Computed values

crystal	system	theory	remark	result
Al in place of one Ru atom in the top plane of the Ru(0001) surface	-	r2SCAN+rVV10 on rescaled rev-vdW-DF2 geometries	the same calculation in rev-vdW-DF2 missed its lab check on pure metals	E_f(Al_Ru) with respect to solid Al and Ru -1.82 eV; segregation energy E_seg with respect to the same type of site at a depth of 4.2 Å (negative if this site is favoured) -1.18 eV
the aqueous cleavage of the Si-N bond of Si(NHSiH3)3-NH2 (a cluster model of silicon nitride) by HCl	3 further explicit waters, etchant at 1 mol/L, its parts already together, associative path	ωB97M-V/SMD//B3LYP-D4	this method missed its lab check	E_el(reactant complex) − E_el(separated reactants) -88.7 kJ mol⁻¹; ΔE_elec of TS1 (Si-Cl formation) vs. separated reactants -59.9 kJ mol⁻¹; relative electronic energy of the adduct intermediate (separated reactants set to zero) -74.6 kJ mol⁻¹; electronic energy change from the isolated reactants to transition state 2 (Si-N bond dissociation) -34.8 kJ mol⁻¹; electronic energy of the exit-channel complex relative to the separated-reactant asymptote -49.3 kJ mol⁻¹
amorphous oxide with a metal composition of In:Ga:Zn = 4:1:1	O atom (bonded to 3 In and 1 Zn at 2.05 to 2.19 Å), defect-free, quenched sample 3	DFT-r2SCAN	such values missed their lab check; a learned potential made the glass	¹⁷O quadrupole coupling constant (C_Q) -2.74 MHz; EFG tensor asymmetry 0.84
Rh(CH2CHCH2)2(a) → Rh(CH2CHCH2)(a) + CH2CHCH2(a) on the rhodium (111) surface	-	rev-vdW-DF2	this method puts whole depositions too far uphill	ΔE_rxn (species adsorbed separately) -0.19 eV
polar orthorhombic (Pca21) HfO2 with Sc on 6.25% of the cation sites and compensating vacancies on 1.56% of the O sites	(001) film at +2% biaxial strain, one quasi-random Hf30Sc2O63 cell	DFT-r2SCAN	not checked against measurements	lattice constant a 5.345 Å; b 5.130 Å; c lattice parameter 5.016 Å
Mn impurity in the Σ27 (115)/[1-10] symmetrical tilt grain boundary of fcc Cu	one solute atom per 1.00 nm²	DFT-PBEsol	only its sign in r2SCAN was checked against measurements	change in ideal work of separation per segregant atom, Rice-Wang thermodynamic model, segregant at its most favourable site on either fracture surface (negative if embrittling) 0.17 eV
wurtzite zinc monoxide	point defect P_{O}	DFT-HSE06	this charge state isn't settled	minimum P–O interatomic distance in charge state +5 1.58 Å; distance of the P atom from the lattice site, charge +5 1.63 Å; minimum P–O interatomic distance in charge state +4 1.57 Å; distance of the P atom from the lattice site, charge +4 2.04 Å; minimum P–O interatomic distance in charge state +3 1.65 Å; distance of the P atom from the lattice site, charge +3 1.46 Å
VCl4 + AlH3 → VHCl3 + AlH2Cl (gas-phase ligand exchange)	-	PW6B95-D3(BJ)//ωB97X-D3(BJ)	not checked against measurements	heat of reaction ΔH at 298 K -29.0 kJ mol⁻¹
clean (110) facet of Mo	reaction MoCl5 → MoCl4* + Cl* at a full inhibitor layer of methanesulfonic acid (bound by MeSO3H → CH3SO3* + ½ H2; 5.9 per nm²), 1.54 nm² cell	optB88-vdW//r2SCAN+rVV10	not checked against measurements; the adsorbed precursor is ionized, so this holds only at about one per cell; the inhibitors move aside, over an unknown barrier	activation energy from the adsorbed state 2.88 eV
single Ta adatom on monolayer h-BN	unreacted with the surface	DFT-PBEsol	the same calculation in r2SCAN+rVV10 missed its lab check	binding energy relative to the free atom (positive = bound) 0.96 eV
gaseous AlH(NEtMe2)	name: (ethyldimethylamine)hydridoaluminium	ωB97X-D3(BJ)	-	Hirshfeld atomic charge of Al -0.04 e; Hirshfeld net atomic charge of the lone H substituent at the central Al -0.23 e; Hirshfeld charge on the ethyldimethylamine ligand 0.26 e
Pd(NH2OH)2(H2O)2²⁺ (aq)	square planar, singlet, ligand bound by 2 amine N, protonated at O on N ×2; ligand, in any protonation state: hydroxylamine	ωB97M-V/SMD//B3LYP-D4 with 12 explicit outer waters	-	total IAO charge on the outer water molecules 0.58 e